formula & case & method & remark & energy of the 0/-2 transition level relative to the valence-band edge of In$_{0.5}$Ga$_{0.5}$As [eV] \\
\hline
V_O–2F complex near the Al$_{2}$O$_{3}$/cation-terminated In$_{0.5}$Ga$_{0.5}$As(001) interface & 0.1 Å into the In$_{0.5}$Ga$_{0.5}$As from interface 1, its upper cation-terminated (001) face against Al$_{2}$O$_{3}$ & HISS & one site in one model; one charge is only metastable; a nearby site is lower; a lower state of another sort isn't counted; the same calculation in HSE06 missed its lab check & 1.29 \\